Computed values

Formula; Space group; System; Theory; Remark; Result
adsorbed Cr monomer on the p(2×2) buckled-dimer phase of clean Si(100); -; -; rev-vdW-DF2; "the same calculation in r2SCAN+rVV10 missed its lab check on barriers; the adatom is metastable, as it's lower once it enters or rearranges the surface; probably depends on the cell's size"; activation energy for adatom hopping along the easiest direction 0.481 eV
bare (010)-oriented β-Ga₂O₃ surface; -; "surface Ga atom (bonded to 3 O, and to Cl of the adsorbate; 0.1 Å below the adsorbate-free surface's top heavy atom; one of 2 alike) beside reacted MoO2Cl2 (split into ClMoO2 (on Ga and O) and Cl (on Ga)), coverage 0.73 × 10¹⁴ cm⁻²"; r2SCAN on r2SCAN+rVV10 geometries; "the surface is metastable, as it has a lower form; other products may be lower"; "ground-state partial charge on Ga from Bader analysis 1.83 e; q_Bader(Ga) with the core hole (hole charge included) 2.16 e; max–min spread in initial-state Ga 2p3/2 chemical shifts among like atoms 0.37 eV"
shorted KNbO₃-based FeCAP (P4mm phase, (001) orientation) with Ag(001) electrodes; -; 17 cation planes thick, ending in NbO2, fcc Ag strained to fit the film, started as one domain, polarity named as it started, planes counted from the interface that the polarization points away from; r2SCAN+rVV10; "not checked against measurements; the film split into two opposed domains, so its polarization and field are only means"; "plane-resolved DOS at E = E_F in cation plane no. 13 0.74 per eV per cation; plane-resolved DOS at E = E_F in cation plane no. 14 0.0083 per eV per cation; plane-resolved DOS at E = E_F in cation plane no. 15 0.57 per eV per cation; plane-resolved DOS at E = E_F in cation plane no. 16 0.0076 per eV per cation; plane-resolved DOS at E = E_F in cation plane no. 17 0.57 per eV per cation"
Q³ α-cristobalite SiO₂(101) surface (4.9 SiOH nm⁻²); -; "band of the O-C stretch of CH3 bonded to O (the lower in wavenumber of 2 such; one mode per cell) at the reacting site after the step Hf-O-H* + Ti(OMe)4 → Hf-O-Ti(OMe)3* + MeOH (earlier: HfCl4 binds at O-H and loses Cl as HCl, then H2O replaces the grafted group's Cl with OH, releasing HCl (three times)), A_cell = 1.6 nm²"; rev-vdW-DF2; the product may have lower forms; average length of the stretching bonds 1.426 Å
bare Ni(111) surface; -; ordered monolayer of the alkyne C12H5F17 (R-C≡CH → RCC* + ½ H2, R = 1H,1H,2H,2H-perfluorodecyl), coverage 3.21 molecules nm⁻², 1 per surface cell; r2SCAN+rVV10 on rev-vdW-DF2 geometries; not checked against measurements; "ΔE_rxn per molecule (vs uncoated surface + gas, negative if favourable) -2.99 eV; WF of the uncoated surface 5.02 eV"
cluster of 2 tin atoms on the molybdenum (110) surface with half a monolayer of oxygen ordered (2×1) in threefold hollow sites; -; putative global minimum, unreacted with the surface; r2SCAN+rVV10; this method missed its lab check; "energy per atom to break the cluster up completely into isolated adatoms on the surface 0.00 eV; detachment energy of one atom to an isolated adatom 0.00 eV; E_bind per atom, free-atom reference (positive = stable) 3.58 eV"
Al; Fm3̄m; P–vacancy complex, equilibrium vacancies, 1 bar P2, compound formation excluded; r2SCAN+rVV10 on rescaled r2SCAN geometries; "not checked against measurements; beyond the dilute limit, so only a formal value"; "log10 of the phosphorus solubility (atoms per host atom) at 100 °C 3.1; log10 of the phosphorus solubility (atoms per host atom) at 400 °C 0.5; log10 of the phosphorus solubility (atoms per host atom) at 800 °C -0.7"
β-Si₃N₄; P6₃/m; complex formed by a carbon-for-silicon substitution and a hafnium-for-silicon substitution (C_Si–Hf_Si), charge -1, spin 1/2, about Cs symmetry, nucleus: Hf with 5 N at 2.01 to 2.30 Å, part of the defect, 2.97 Å from the atom with the most spin; DD-PBE0 on HSE06 geometries; -; net unpaired spin inside the atomic Voronoi polyhedron 0.032 electrons
2H-AlN; -; sodium-for-aluminum substitution (Na_Al), charge 0, spin 1, about Cs symmetry, nucleus: Na with 4 N at 2.15 to 2.21 Å, part of the defect, 2.21 Å from the atom with the most spin; DD-PBE0 on HSE06 geometries; -; "C_Q(²³Na) -5.66 MHz; net unpaired spin inside the atomic Voronoi polyhedron 0.058 electrons"
nitrogen dangling bond with three Ga neighbours plus an added H atom, near the interface of Si₃N₄ grown on the polar faces of GaN; -; depth 1.0 Å in the GaN, N-polar (0001̄) face against Si₃N₄, interface 2; HISS; "one site in one model; shallow levels aren't counted; a lower structure may be missing; a form with H as a separate proton is probably lower"; stable charge state for E_F from E_V to E_C in GaN 0.00 e
Zn2SnO4 (P4122) with Ti on 12.5% of the Zn sites (3.1×10²¹ cm⁻³); -; periodic array of neutral dopants, site beside 6 O, at the undoped r2SCAN lattice, no spin-orbit coupling; r²SCAN; the same calculation in HSE06 missed its lab check; "optical bandgap increase with E_F raised rigidly in the undoped host bands to give the same electron count 1.912 eV; m*_opt (undoped host, rigid bands, same electron concentration) 0.591 m_e; rigid-band unscreened plasma energy of the pristine host at equal electron density 2.68 eV"
B4 ZnO; -; complex formed by a silver-for-zinc substitution and a zinc monovacancy (Ag_Zn–V_Zn), total spin moment of 1 μB in the -2 charge state and 0 μB in the -3 charge state; DD-r2SCAN; the pair isn't bound at some charges; "mass-weighted lattice relaxation ΔQ between the -2 and -3 charge states 5.35 amu^½ Å; maximum atomic displacement between charge states -2 and -3 0.55 Å"
RuTi; Pm-3m; Pd migration by the vacancy mechanism, on Ti's site, paired with a vacancy of Ti; PBEsol on r2SCAN geometries; "not checked against measurements; an upper bound; activation energies built on it missed their lab check"; "barrier to long-range 3D migration 2.69 eV; highest saddle-point energy for solute jumps, relative to the most stable solute–vacancy pair 2.69 eV"
polar Pca2₁ ZrO₂ with cation-site fractions of 9.38% La and 9.38% V; -; fully relaxed, single Zr₂₆La₃V₃O₆₄ SQS; r2SCAN+rVV10; the polar phase is strongly distorted; "effective number of nearest neighbors of O 2.9; mean bond length around O 2.085 Å"
Co(CO)₃(NO)/CoSi₂(111) (Si termination, CO precoverage 3.6 nm⁻²); -; lateral cell area: 1.12 nm²; RPBE//rev-vdW-DF2; the same calculation in rev-vdW-DF2 missed its lab check on clean surfaces; adsorption energy (negative values indicate binding) 0.98 eV
antiferrodistortive SrTiO₃; -; cadmium-for-titanium substitution (Cd_Ti), total spin moment of 1 μB in the -1 charge state and 0 μB in the -2 charge state; DD-r2SCAN; "one charge is never the lowest (negative U); depends on the cell's size; may include a distortion of the host itself; from an extrapolated curve; such values missed their lab check"; "ΔE_rel at q = -1, initial geometry q = -2 1.26 eV; Huang–Rhys factor for lattice relaxation after the charge-state change -2 → -1, evaluated in charge state -1 46"
MoP (molybdenum phosphide); P6̄m2; interstitial iron atom (Feᵢ); r²SCAN; -; "Fe Bader charge -0.23 e; local magnetic moment on Fe 1.12 μB; relaxation volume ΔV_rel 12.9 Å³; minimum Fe-P distance 2.05 Å; minimum Fe-Mo distance 2.54 Å"
bixbyite In₂O₃; -; complex formed by a hafnium-for-indium substitution and a magnesium-for-indium substitution (Hf_In–Mg_In), charge +1, spin 1/2, on the In site with 6 O at a mean 2.18 Å and the In site with 6 O at a mean 2.19 Å, about C1 symmetry, nucleus: In with 6 O at 2.13 to 2.19 Å, 2.19 Å from the atom with the most spin; HSE06; -; "indium-115 quadrupole coupling constant eQV_zz/h -92.8 MHz; EFG asymmetry (V_xx − V_yy)/V_zz 0.22; net unpaired spin inside the atomic Voronoi polyhedron -0.010 electrons; atomic s spin population ρ_s (PAW sphere) -0.006 electrons; integrated p spin density inside the atomic PAW sphere -0.007 electrons; atomic d spin population ρ_d (PAW sphere) 0.001 electrons"
CH₂CHCC surface species on C54-TiSi₂(131) with Si and Ti in the outermost layer (axis lengths a < b < c); -; -; r2SCAN+rVV10//rev-vdW-DF2; the same calculation in rev-vdW-DF2 missed its lab check; formation energy relative to CH₄(g) and H₂(g) 4.49 eV
reaction OH* → H* + O* on Si-terminated IrSi(011) (axes b < a < c) precovered with 15.3 Si per nm²; -; lateral cell area: 1.57 nm²; RPBE//rev-vdW-DF2; "the surface itself rearranges; the barrier may be too high, as the path starts above the reactants' lowest state; the layer is metastable"; E_a,rev (from separately adsorbed products) 1.87 eV
TaSi₂ (tantalum silicide); P6₂22; nitrogen hopping between interstitial positions, N adjacent to 1 Si and 2 Ta at the highest saddle for diffusion parallel to the (001) plane; r²SCAN; -; "minimum N-Si distance 1.71 Å; minimum N-Ta distance 2.00 Å; N offset from the nearest ideal Si position 1.41 Å; N jump distance 1.67 Å"
amorphous indium gallium zinc oxide with an atomic ratio of In:Ga:Zn = 1:1:2; -; "O atom (bonded to 2 In and 2 Zn; 2.61 Å from the defect) at an O vacancy (charge +2; the missing O was bonded to 4 In; nearest metals In at 2.3 Å, In at 2.4 Å, In at 2.4 Å, Zn at 2.8 Å and In at 3.3 Å)"; r²SCAN; "not checked against measurements; a learned potential made the glass; includes a lasting rearrangement of the glass; without the cell's charged background, about 0.2 eV higher per unit of positive charge; with the core hole its sign may differ"; "O 1s BE shift (initial state only) vs. mean O BE of the defect-free film 0.05 eV; defect-induced initial-state shift in the O 1s binding energy of the same atom -0.06 eV"
a-InZnO (In:Zn = 1:3); -; "O atom (bonded to 4 Zn; 2.91 Å from the defect) at interstitial H (charge -1; as a hydroxyl; nearest metals Zn at 2.5 Å, In at 2.5 Å, Zn at 2.6 Å, In at 2.7 Å and Zn at 2.7 Å)"; r²SCAN; "such values missed their lab check; a learned potential made the glass; it may ionize in a larger cell; metals trap two of the electrons, and in HSE06 such forms are almost never as stable as charge +1"; "oxygen-17 quadrupolar coupling C_Q 2.74 MHz; electric-field-gradient (EFG) asymmetry η 0.16"
amorphous indium gallium zinc oxide with an atomic ratio of In:Ga:Zn = 1:3:6; -; Zn atom (bonded to 4 O at 1.93 to 2.02 Å), melt-quench model no. 6, without defects; LAK on r2SCAN geometries; "such values missed their lab check; a learned potential made the glass; the sign means little, as η is near 1"; zinc-67 quadrupolar coupling C_Q 15.6 MHz
a shorted capacitor of polar (Pca21) HfO2 (001) between Pt(111) electrodes; -; 8 cation planes thick, fcc Pt strained to fit the film, abrupt single-domain model, polarization counted from cubic fluorite; TASK on r2SCAN+rVV10 geometries; "the same calculation in HSE06 missed its lab check; the electrode is strained by up to 6.2%; an electrode reconstructed"; Φ_p (P pointing toward the interface) 1.70 eV
vacant O site at the 180° domain wall lying in the (010) plane of the polar o-phase (Pca2₁) of Hf₀.₅Zr₀.₅O₂; -; with the tetragonal pattern kept and the polar layers in register, cations ordered in planes that alternate along c, at -1% biaxial strain across the polar axis, charge 0, defect at (0.25, 0.75, 0.25) of the non-polar parent's cell, 3-fold O site, one defect per 53 Å² of wall, wall moving with oxygen staying in its cation tetrahedron; LDA on r2SCAN+rVV10 geometries; "not checked against measurements; may be far too low, as this method favours a form midway through the step"; barrier to domain-wall motion in the defect-free reference, same wall area 0.025 eV
fluorinated α-Al2O3(0001), with 15.3 bridging F per nm², then modified (O replaced by 2 F: 2.9 per nm²); -; recoil ejection of AlF from the surface, AlF launched as a whole along the outward normal, its Al having 5 bonds to surface F and lying 1.35 Å below the outermost atom, 1.37 nm² surface cell, T = 0 K; r2SCAN molecular dynamics; not checked against measurements; "est. post-escape outward K.E. of AlF₃ (recoil energy 7.212 eV) 0.81 eV; est. post-escape outward K.E. of AlF₃ (recoil energy 12.02 eV) 4.24 eV; est. post-escape outward K.E. of AlF₃ (recoil energy 19.75 eV) 8.10 eV"
(Mg, Si)-codoped w-Al₀.₆₇Sc₀.₃₃N with Mg on 4.17% and Si on 4.17% of cation sites; -; zero pressure, single Al₂₈Sc₁₆Si₂Mg₂N₄₈ SQS realization, uniform (no nucleation or domain walls) switching through the layered hexagonal structure; r2SCAN+rVV10; not checked against measurements; "barrier height for polarization switching 82.9 meV per formula unit; energy offset of the reversed-polarization state from the starting state, without dopant migration 3.6 meV per formula unit; spontaneous polarization P_s (half the switched charge along c) 111.7 μC cm⁻²"
the reaction H2O* + Cl* → HCl* + OH* on Al/Cu-terminated η2-CuAl(001) (axes b < c < a); -; -; rev-vdW-DF2; -; "O-H bond length in the transition state (breaking bond) 3.42 Å; H–Cl distance in the transition state, forming bond 1.30 Å; modulus of the imaginary harmonic frequency of the transition structure on a rigid slab 207 cm⁻¹; Bader charge on the adsorbate in the transition state (net) -0.90 e; ΔE_ZPE‡ for the forward reaction -0.14 eV"
elementary step CHCHCCHCO* + * → CHCHCCHC* + O* on Ir(100); -; -; optB88-vdW//rev-vdW-DF2; the same calculation in rev-vdW-DF2 missed its lab check; activation barrier relative to the adsorbed reactant 1.10 eV
ferroelectric orthorhombic HfO₂; -; complex formed by a carbon-for-oxygen substitution and a silicon-for-hafnium substitution (C_O–Si_Hf), charge +1, spin 1/2, on the O site with 4 Hf at a mean 2.18 Å, about C1 symmetry, nucleus: Hf with 7 O at 2.01 to 2.36 Å, 3.23 Å from the atom with the most spin; r2SCAN on HSE06 geometries; "the electron may be partly the host's own; the isotropic part lacks core polarization"; "¹⁷⁷Hf isotropic hyperfine parameter a_iso 13.8 MHz; ¹⁷⁷Hf dipolar HFC A_dip (A∥ = A_iso + 2A_dip) 1.70 MHz"
Ru; Fm3̄m; uniaxial tension along [100] superimposed on a constant hydrostatic tensile stress of 2 GPa, other stress components relaxed, stress and strain relative to the hydrostatic state; r²SCAN; past the first instability in r2SCAN; "length of the most stretched Ru–Ru bond at 22.5% tensile strain 2.941 Å; length of the most stretched Ru–Ru bond at 25% tensile strain 2.973 Å; length of the most stretched Ru–Ru bond at 27.5% tensile strain 3.006 Å; length of the most stretched Ru–Ru bond at 30% tensile strain 3.040 Å"